Computed values

crystal, system, theory, remark, result
reaction Al(C2H5)3* → Al(C2H5)2* + C2H5* on Al/Ni-terminated NiAl(110) precovered with 3.0 (EtCp) per nm², 1.64 nm² cell, harmonic transition-state theory on rev-vdW-DF2, "this method missed its lab check on clean surfaces' barriers; it may split as it lands; may be too fast, as any rise to the separated fragments isn't counted", log10 kf(200 °C) in s⁻¹ -5.8; log10 kf(300 °C) in s⁻¹ -2.9; log10 kf(400 °C) in s⁻¹ -0.9
the reaction hfac* + N2H4* → Hhfac* + NH2NH* on Ir(100), "Hhfac: hexafluoroacetylacetone (enol), hfac: hexafluoroacetylacetonate", harmonic transition-state theory on optB88-vdW//rev-vdW-DF2, the same calculation in rev-vdW-DF2 missed its lab check on barriers, "log10(kf/s⁻¹) at 200 °C, per site at unit coverages 9.9; log10(kf/s⁻¹) at 300 °C, per site at unit coverages 10.3; log10(kf/s⁻¹) at 400 °C, per site at unit coverages 10.6; log10(k_rev/s⁻¹) at 300 °C, per site at unit coverages 8.9"
CpRu(CO)2(C2H5)(ads) → CpRu(CO)2(C2H4)(ads) + H(ads) on Ru(10-15) at a CO precoverage of 8.9 nm⁻², 1.69 nm² cell, harmonic transition-state theory on optB88-vdW//rev-vdW-DF2, "the same calculation in rev-vdW-DF2 missed its lab check on clean surfaces' barriers; may be too fast, as any rise to the separated fragments isn't counted", log10 kf(200 °C) in s⁻¹ 1.7; log10 kf(300 °C) in s⁻¹ 3.6; log10 kf(400 °C) in s⁻¹ 4.9
formation of 2 O* from surface-bound O2 on the (111) facet of Rh with CO already adsorbed at an areal density of 9.9 nm⁻², 1.01 nm² cell, harmonic transition-state theory on rev-vdW-DF2, this method missed its lab check on clean surfaces' barriers, "log10 kf(200 °C) in s⁻¹ 11.3; log10 kf(300 °C) in s⁻¹ 11.6; log10 kf(400 °C) in s⁻¹ 11.8; log10(k_rev/s⁻¹) at 300 °C, per site at unit coverages -7.5"
reaction MoH2Cp2* → MoHCp2* + H* on Mo(111), -, harmonic transition-state theory on rev-vdW-DF2, "this method missed its lab check on barriers; an adsorbate's ring lies on the surface, and has nearly left its metal; it probably has a faster way to split", "log10 kf(200 °C) in s⁻¹ 12.6; log10 kf(300 °C) in s⁻¹ 12.9; log10 kf(400 °C) in s⁻¹ 13.1; log10(k_rev/s⁻¹) at 300 °C, per site at unit coverages 13.1"